{"compound": "MnIr₄Ga₃", "space_group": "I4/mmm", "system": "neutral Cᵢ defect, 32-atom host supercell, chemical potentials taken from the elemental phases", "method": "r2SCAN", "formation energy [eV]": 3.67}
{"compound": "Rb₂Ti₆O₁₃", "space_group": "C2/m", "system": "neutral V_Ti defect (site 1 of 3), 42-atom host supercell, chemical potentials taken from the elemental phases", "method": "r2SCAN", "formation energy [eV]": 13.68}
{"compound": "Pt₇Ag₂", "space_group": "P3̄1m", "method": "HSE06", "density of states within about 0.2 eV of the Fermi level [states/eV per atom]": 0.805}
{"compound": "SrBi₂HfO₆", "space_group": "R3", "method": "SCAN", "remark": "doubtful: it includes the strain energy of another functional's geometry", "formation energy [eV/atom]": -2.40}
{"compound": "Ti₃Co₃Pt₂Al₂", "space_group": "C2/m", "method": "PET-OMat-S (machine-learned potential)", "volume [Å³/atom]": 13.9}
{"compound": "SnGe₇Si₄", "space_group": "Pm", "system": "neutral Snᵢ defect, 24-atom host supercell, chemical potentials taken from the elemental phases", "method": "HSE06", "remark": "doubtful: it includes the strain energy of another functional's geometry", "formation energy [eV]": 4.21}
{"compound": "Cr₃WB₄", "space_group": "Pc", "method": "SevenNet-0 (machine-learned potential)", "bulk modulus [GPa]": 302}
{"compound": "CaLa₂ZrO₆(101̄0)", "space_group": "R3̄", "system": "t_film = 3.4 Å", "method": "HSE06", "calculated smallest direct gap [eV]": 4.257}